First-principles data

Calculations on the (111) surface of tetragonal Ni-Cu-Zn compound NiCu$_{2}$Zn (P4/mmm) with PET-MAD yield an E$_{TS}$ for H$_{2}$ dissociation (relaxed and evaluated with an ML potential) of -0.56 eV, an adsorption energy of intact H$_{2}$ from a machine-learned potential, with geometries optimized by the same potential of -0.60 eV and a MLIP energy of adjacent coadsorbed H$_{2}$ fragments (MLIP-relaxed structures) of -1.23 eV.